When Pd2TiIn [Fm-3m] is calculated with r²SCAN with the RPA's correction, the average E_f of a set of vacancies after RPA correction is 1.31 eV.
We ran r²SCAN with the RPA's correction on PdIn [Pm-3m] and found that its average E_f of a set of vacancies after RPA correction is 0.86 eV.
We ran r²SCAN with the RPA's correction on TiTaAl2 [I4/mmm] and found that its average E_f of a set of vacancies after RPA correction is 2.11 eV.
When TaPd2Pt [I4/mmm] is calculated with r²SCAN with the RPA's correction, the average E_f of a set of vacancies after RPA correction is 2.14 eV.
We ran r²SCAN with the RPA's correction on Ti2Mo2Ru [R-3m] and found that its average E_f of a set of vacancies after RPA correction is 3.35 eV.
When L12 YPt3 is calculated with r²SCAN with the RPA's correction, the average E_f of a set of vacancies after RPA correction is 1.87 eV.